Computed values

EtOH adsorbed on bare β-Mo2N(001) (coverage 0.69 per nm², intact) was studied in r2SCAN+rVV10 (remark: the surface is metastable, as it has a lower form), where its net Bader charge on the adsorbate equals -0.02 e and its work function change on adsorption equals -0.56 eV.
A Zn atom (bonded to 4 O and 1 H; to 4 O without the defect; 1.68 Å from the defect) at an O vacancy holding two H (charge 0; as two H on metals; the missing O was bonded to 2 Ga and 1 Zn; nearest metals Ga at 1.8 Å, Zn at 2.0 Å, Zn at 2.5 Å, Zn at 2.6 Å and Zn at 3.5 Å) in non-crystalline Ga-Zn oxide of metal composition Ga:Zn = 1:2 was studied in LAK on r2SCAN geometries (remark: such values missed their lab check; a learned potential made the glass; includes a lasting rearrangement of the glass), where its quadrupole coupling C_Q of ⁶⁷Zn equals -10.7 MHz.
Within r2SCAN+rVV10, a free-standing (-111) slab of monoclinic (P21/c) HfO<sub>2</sub> with 8 cation layers (with 4 × (O replaced by 2 F) on each face per 44 Å² cell) (remark: not checked against measurements) is found to have a mean bond length of O bound to 3 cations (at the surface) of 2.06 Å, a mean Bader charge of O bound to 3 cations (at the surface) of -1.25 e, a mean bond length of O bound to 4 cations (at the surface) of 2.19 Å and a mean Bader charge of O bound to 4 cations (at the surface) of -1.32 e.
a threefold-coordinated Si atom bonded to two Ge and one Si close to the interface between a HfO<sub>2</sub>/SiO<sub>2</sub> bilayer and Si<sub>0.75</sub>Ge<sub>0.25</sub>(001) epitaxially strained to Si (0.6 Å into the Si0.75Ge0.25 from interface 4, the lower (001) face of Si0.75Ge0.25 against SiO2, total charge 0, reaction: Si• + H2 → Si-H + H) was studied in hybrid DFT (HSE06) (remark: one path at one site in one model; the released atom ends up bonded, not free; an end point may not be fully relaxed; the path dips below its end; this method missed its lab check), where its energy of the final state relative to the neutral dangling bond alone and H2 in the gas equals 0.93 eV.